Calculated properties

Calculations on tetragonal Co4Pd (I4/mmm, #139) with MEAM (force field) yield a polycrystalline shear modulus in the Voigt-Reuss-Hill approximation of 105.0 GPa, a VRH Young's modulus of 271.8 GPa, a C11 of 370.0 GPa, a C12 of 141.8 GPa, a C13 of 159.4 GPa and a C33 of 327.9 GPa.